[PBEsol] W self-diffusion along the Σ19 (116)[1-10] symmetric tilt grain boundary in bcc W (remark: the same calculation in r2SCAN missed its lab check; may depend on the cell's width): migration barrier of the W self-interstitial (along [33-1]) = 2.93 eV